(101)-oriented α-cristobalite SiO2 with 4.9 single surface silanol groups per square nanometer, etch step (*O)3SiH + HF(g) + H2O(g) → (*O)2SiHF + *OH + H2O(g) (HF breaking the Si-O back bond, with H2O as the proton's relay), 1.63 nm² surface cell / HSE06-D3(BJ)//r2SCAN+rVV10 with a ωB97M-V cluster correction (remark: not checked against measurements; a better way to the gas may need less) / desorption energy of the gas-phase product 0.48 eV
Cl/Si(001)-(2×1), reaction SiH4(g) + Cl* → SiH3* + HCl(g) (exchange with a surface group; the two bonds swap partners) at a surface Si atom, 2.36 nm² surface cell / RPBE//r2SCAN+rVV10 (remark: not checked against measurements; includes a rearrangement after desorption; other bonds change too) / product desorption energy -0.89 eV